DFT results

BaZn₃O₄ (space group Pnma) | DFT-r2SCAN | mass density 5.86 g/cc | atomisation energy per atom 4.11 eV atom⁻¹
La₇LuCu₆O₂₁ (space group R3̄) | r²SCAN+U | mass density 7.37 g/cc | ΔE vs. competing phases 48 meV per atom
TiSi₃ (space group Cmcm) | DFT-r2SCAN | volume 15.4 Å^3/atom
Cs₃BaSrAu₄Bi (space group R3m), (101̄4)-oriented surface | r²SCAN+rVV10 | E_surf 0.42 J m-2
ZrTi₃Mn₆Co₂ (space group P3m1) | DFT-r2SCAN | magnetization M 1.31 Bohr magnetons per atom
ordered CdTe₀.₅Se₀.₅ (space group P4̄m2) | r²SCAN+rVV10 | E_f -0.61 eV atom⁻¹
BaLaNbVO6 (space group R-3) | DFT-HSE06 | volume 13.1 Å^3/atom
MgInZrN₃ (space group Pmma) | DFT-r2SCAN | volume 11.8 Å^3/atom